compound; symmetry; functional; result
Fe3CoB8; Pm; DFT-r2SCAN; "largest atomic moment 0.61 μB; magnetisation 0.14 T; size of the spin polarisation at Fermi level 93 %; lead of parallel spins over the best other order 13 meV per magnetic atom"
Cu2NiO4; P-1; r2SCAN+U; "largest atomic moment 0.86 μB; magnetisation 0.00 T; size of the spin polarisation at Fermi level 99 %"
Ir2Se2BrCl; P2/m; r2SCAN+rVV10; energy of formation -0.4 eV per atom
CsCrH3; P3121; DFT-r2SCAN; "largest atomic moment 2.74 μB; magnetisation 0.59 T; lead of parallel spins over the best other order 29 meV per magnetic atom"